DFT results

Formula  Symmetry  Theory  Result
HgIn4P4S  R3m  r2SCAN+rVV10  calculated Kane energy of the transition across the least direct gap 6.04 eV
V9O17  P-1, triclinic  r2SCAN+U  calculated Kane energy of the transition across the least direct gap 0.00 eV; calculated height of the onset of absorption above the band gap 0.29 eV; birefringence at 589 nm 0.466; refractive index at 589 nm 2.40
YSc3O6  Ia-3  r²SCAN  calculated Kane energy of the transition across the least direct gap 0.00 eV
KAs  P212121, orthorhombic  r²SCAN  calculated Kane energy of the transition across the least direct gap 0.84 eV
ScP3O9  Cc  r²SCAN  calculated Kane energy of the transition across the least direct gap 0.03 eV